OFR2 run on Zr2Ti2VN5 in R-3m, sodium dopant on a zirconium site (Na_{Zr}), 1 in 8 (remark: doubtful: it includes the strain energy of another functional's geometry) finished: substitution energy E_sub = 1.9 eV
GGA-PBEsol run on Fe3Al2Si3 in P-1, Co substituting for Al (15-fold site), 1 in 8 finished: calculated electronic gap between occupied and empty levels = 0.000 eV